Simulation summary

compound; space group; case; functional; workfunction [eV]
HfGe2 (hafnium digermanide); Cmcm; (100) surface, 3.8 Å thick film; GGA-PBEsol; 4.4